Simulation summary

Compound	Symmetry	Theory	Remark	Result
Cu₃Ni	Pmmm	DFT (r2SCAN)	-	energy below which phonons contribute half of the electrical resistivity at 77 K 19 meV
KGe₃As₃	Pnma	r²SCAN+rVV10	without LO-TO splitting	highest-frequency Γ mode without LO–TO splitting 295 cm⁻¹